DFT results

MoTa2O8 (space group Cmm2) was studied in PBEsol0, where its calculated lowest direct band-gap energy E_dir equals 3.478 eV and its median energy of optical transitions equals 7.749 eV.